{"compound": "In2Al4P5Sb", "space_group": "P3m1", "method": "PET-MAD-S 1.6 (machine-learned potential)", "formation enthalpy [eV atom⁻¹]": -0.50}
{"compound": "Bi1 In4 P2 Sb1", "space_group": "Pmm2", "method": "PET-OMat-S (machine-learned potential)", "formation enthalpy [eV atom⁻¹]": -0.08}
{"compound": "Cd1 Hg1 S4 Zn2", "space_group": "Pm", "method": "HSE06", "formation enthalpy [eV atom⁻¹]": -0.70}
{"compound": "Sc3TiPd12", "space_group": "P-3m1", "method": "SevenNet-0 (machine-learned potential)", "formation enthalpy [eV atom⁻¹]": -0.82}